## monoclinic hafnium(IV) oxide [No. 14], complex formed by substitutional zirconium on the hafnium site and substitutional tantalum on the hafnium site, charge 0, spin 1/2, about C1 symmetry, nucleus: Hf with 7 O at 2.05 to 2.25 Å, 4.04 Å from the atom with the most spin
hybrid DFT (HSE06) results
net spin on the atom (in its Voronoi cell): 0.005 electrons
net d spin on the atom (in its PAW sphere): 0.005 electrons

## 4H-SiC [P63mc], B on Si's site next to interstitial F, 4H polytype, charge -1, spin 1/2, on the quasi-cubic site of Si, about C1 symmetry, nucleus: C with 4 Si at 1.88 to 1.91 Å, 3.31 Å from the atom with the most spin
r2SCAN on HSE06 geometries results
remark: this charge is never the stable one
net spin on the atom (in its Voronoi cell): 0.026 electrons